DFT results

monoclinic HfO2, Si_Hf-N_i, 0 charge state, S = 1/2, symmetry close to C1
functional: PBEsol on HSE06 geometries
remark: this charge is never the stable one
N↑ − N↓ summed over all Hf atoms: 0.04 electrons
N↑ − N↓ summed over all N atoms: 0.64 electrons
N↑ − N↓ summed over all O atoms: 0.32 electrons
N↑ − N↓ summed over all Si atoms: 0.00 electrons